Computed values

Calculations on a C atom (in C2H3Cl2HfO2; bonded to 2 O and C) of the adsorbed product of the step O-HfCl3* + AcOH → O-HfCl2(OAc)* + HCl (earlier: HfCl4 binds at O-H and loses Cl as HCl) on silanol-terminated SiO2 (α-cristobalite, (101) face) with 4.9 single ≡Si–OH sites per nm² (surface coverage 0.61 nm⁻²) with PBEsol ΔSCF on r2SCAN+rVV10 geometries (remark: not checked against measurements; the product may have lower forms; less sure, as electrons probably drifted into a level that the hole pulls down) yield a ΔEB(C 1s) relative to C coordinated by 2 O and one C in AcOH gas of -0.36 eV.
With r2SCAN+rVV10, we obtain for Cl_Sb in ordered AlSb0.5As0.5 (P-4m2) (alloy with an ordered atomic arrangement) a net atomic charge of Cl from Bader analysis, defect charge state +2 of -0.92 e and a net atomic charge of Cl from Bader analysis, defect charge state 0 of -0.96 e.